Simulation summary

Within r²SCAN+rVV10, bis(tert-butylimido)bis(dimethylamido)molybdenum adsorbed on a full inhibitor layer of butanethiol (bound by BuSH → C4H9* + S* + ½ H2; 2.7 per nm²), less one molecule per cell, on pristine W(110) (1.48 nm² periodic slab model) is found to have a minimum interatomic distance between H of the adsorbed molecule and W of the substrate surface of 2.50 angstrom, a vertical distance of the precursor's Mo above the undisturbed layer's highest heavy atom of 0.5 angstrom and a Bader charge of the adsorbate of -0.06 e.
Tetrakis(dimethylamido)hafnium adsorbed on a full inhibitor layer of (dimethylamino)trimethylsilane (bound by SiMe3(NMe2) + H* → SiC3H9* + C2H7N; 2.7 per nm²), less one molecule per cell, on amorphous WO3 with 4.1 OH/nm² (model of the native oxide on W) (1.46 nm² periodic slab model) was studied in r²SCAN+rVV10 (remark: one patch of a glass that a learned potential made), where its minimum interatomic distance between H of the adsorbed molecule and W of the substrate surface equals 3.20 angstrom, its vertical distance of the precursor's Hf above the undisturbed layer's highest heavy atom equals 1.6 angstrom and its Bader charge of the adsorbate equals 0.06 e.